DFT results

Formula & Space group & System & Theory & Remark & Result \\
\hline
Sr3Ni4Sb4 & I-42m & Ca atom occupying a Sr lattice site (CaSr), 1 in every 9 substituted & r2SCAN+rVV10 & - & density of states N(E) averaged over approximately EF ± 0.4 eV 0.611 states/eV per atom \\
In5NP2Sb2 & Cm & - & DFT (LDA) & - & density of states N(E) averaged over approximately EF ± 0.4 eV 0.125 states/eV per atom \\
PdCo2AuIn6 & Pm & - & DFT (LDA) & - & density of states N(E) averaged over approximately EF ± 0.4 eV 0.562 states/eV per atom \\
ordered Hf3Te0.5S0.5 & I222 & - & LAK & - & density of states N(E) averaged over approximately EF ± 0.4 eV 0.617 states/eV per atom \\
Zr3CN & R3m & neutral Zr vacancy (VZr) (next to 3 C and 3 N), supercell of 35 atoms & HISS & doubtful: the average over energy may be far from the value at the Fermi level itself, and can even change the other way & density of states N(E) averaged over approximately EF ± 0.4 eV 0.435 states/eV per atom \\
V6WGe & Amm2 & neutral Ge-on-vanadium antisite defect (Ge_V) (site 1 of 4), supercell of 32 atoms & HISS & - & density of states N(E) averaged over approximately EF ± 0.4 eV 0.416 states/eV per atom \\
Sc2PAs & R-3m & N substituting for P, 1 in 13 & r2SCAN+rVV10+SOC & - & density of states N(E) averaged over approximately EF ± 0.4 eV 0.129 states/eV per atom \\
L12 trinickel silicide & - & Mg atom occupying a Si lattice site (MgSi), 1 in every 8 substituted & DFT-r2SCAN & - & density of states N(E) averaged over approximately EF ± 0.4 eV 0.733 states/eV per atom \\
Mo8P5 & Pm & - & DFT-HSE06 & - & density of states N(E) averaged over approximately EF ± 0.4 eV 0.410 states/eV per atom \\
perovskite lanthanum titanium trioxide & Pnma & Br atom occupying an O lattice site (BrO) (4-fold site), 1 in every 24 substituted & DFT-r2SCAN & - & density of states N(E) averaged over approximately EF ± 0.4 eV 0.499 states/eV per atom \\
TiCuAl & Imma & In substituting for Al, 1 in 12 & DFT-r2SCAN & - & density of states N(E) averaged over approximately EF ± 0.4 eV 0.509 states/eV per atom; near-EF spin polarization -0.26 %; net magnetic moment of the simulation cell (spin only) 15.86 μ_B; highest spin moment of any atom 1.089 μ_B \\
TiZnGa & P6_3/mmc & Cd atom occupying a Zn lattice site (CdZn), 8.33% Cd doping & DFT-PBEsol & - & density of states N(E) averaged over approximately EF ± 0.4 eV 0.492 states/eV per atom \\
W2Rh3Co3 & P-6m2 & - & rev-vdW-DF2 & - & density of states N(E) averaged over approximately EF ± 0.4 eV 0.808 states/eV per atom; near-EF spin polarization -4.84 %; highest spin moment of any atom 0.587 μ_B \\
SrAgO2 & P4/mmm & neutral Sr vacancy, 32-atom cell & MS-B86bl & - & density of states N(E) averaged over approximately EF ± 0.4 eV 0.233 states/eV per atom \\
Pd2InSb & P-6m2 & Si atom occupying a Sb lattice site (SiSb), 1 in every 8 substituted & TPSS & - & density of states N(E) averaged over approximately EF ± 0.4 eV 0.479 states/eV per atom \\
CaZnSi & P6_3/mmc & Li atom occupying a Zn lattice site (LiZn), 1 in every 8 substituted & BEEF-vdW & - & density of states N(E) averaged over approximately EF ± 0.4 eV 0.245 states/eV per atom \\